- MgZn$_{3}$Si$_{2}$O$_{8}$ (Imm2, No. 44), Au$_{\mathrm{Mg}}$, 1 in every 4 substituted: rev-vdW-DF2 (remark: doubtful: it includes the strain energy of another functional's geometry) energy of substitution 7.54 eV
- KZn₂BO₃Br₂ (R32, no. 155), Cd at the Zn position (Cd_Zn), 1-in-14 replacement: DFT-PBEsol energy of substitution 0.80 eV
- Zr$_{3}$AlN$_{2}$ (P6$_{3}$/mmc, No. 194), C$_{\mathrm{N}}$, 1 in every 12 substituted: SevenNet-0 (machine-learned potential) energy of substitution 1.26 eV
- NbW$_{3}$S$_{7}$Te (P3m1, No. 156), P$_{\mathrm{S}}$ (site 4 of 7), 1 in every 21 substituted: r2SCAN+D3(BJ) energy of substitution 1.71 eV
- Ga2B4As3Sb3 (P3m1), Be substituting for B (site 3 of 4), 1 in 12: PET-MAD-S 1.6 (machine-learned potential) energy of substitution -0.04 eV
- Ag2HgSnSe4 (Pmn21), Sb substituting for Ag, 1 in 8: MACE-MPA-0 (machine-learned potential) energy of substitution 0.91 eV
- In$_{4}$Ga$_{2}$P$_{5}$As (Cm, No. 8), Se$_{\mathrm{P}}$ (site 2 of 5), 1 in every 15 substituted: DFT (LDA) (remark: doubtful: it includes the strain energy of another functional's geometry) energy of substitution 0.28 eV
- YAuSi (P31m), Ag substituting for Au, 1 in 9: mBEEF (remark: doubtful: it includes the strain energy of another functional's geometry) energy of substitution 0.67 eV